Calculated properties

| formula | system | functional | remark | log10(R_Ru(0001)/R_HfO2) for uptake at 150 °C | log10(R_Ru(0001)/R_HfO2) for uptake at 250 °C | log10(R_Ru(0001)/R_HfO2) for uptake at 350 °C |
|---|---|---|---|---|---|---|
| bare Ru(0001) versus amorphous HfO2 with 6.7 OH per nm² | initial uptake of (cyclopentadienyl)tris(dimethylamido)hafnium after the inhibitor 1,3-dimethylimidazol-2-ylidene (100 Pa; a full layer wherever it stays), precursor at 10 Pa | transition-state theory on r²SCAN+rVV10 (no better than guessing on published processes) | this method missed its lab check on sticking probabilities; first steps on ideal surfaces, not a film's selectivity; one patch of a glass that a learned potential made; this approach missed its lab check on selectivity; uptake on Ru(0001) may be too low | -44.4 | -38.3 | -33.9 |